Simulation summary

Hf2Co3Si4 [Pbcn] by DFT-r2SCAN => resistivity times mean free path along worst axis 31.8 ×10⁻¹⁶ Ω m²
BaTi2P2O [P4/mmm] by DFT-r2SCAN => resistivity times mean free path along worst axis 155 ×10⁻¹⁶ Ω m²
Sc2InSi [Amm2] by DFT-r2SCAN => resistivity times mean free path along worst axis 35.2 ×10⁻¹⁶ Ω m²
BaCaPd4In2 [P-6m2] by DFT-r2SCAN => resistivity times mean free path along worst axis 34.7 ×10⁻¹⁶ Ω m²
Pt4Cu2In2B [I4/mmm] by DFT-r2SCAN => resistivity times mean free path along worst axis 14.5 ×10⁻¹⁶ Ω m²
BaPd2Zn5 [Immm] by DFT-r2SCAN => resistivity times mean free path along worst axis 18.3 ×10⁻¹⁶ Ω m²
Ca2Sn3Bi3 [P-62m] by r2SCAN+rVV10 => resistivity times mean free path along worst axis 40.0 ×10⁻¹⁶ Ω m²
Sc2N [P63mc] by DFT-r2SCAN => resistivity times mean free path along worst axis 886 ×10⁻¹⁶ Ω m²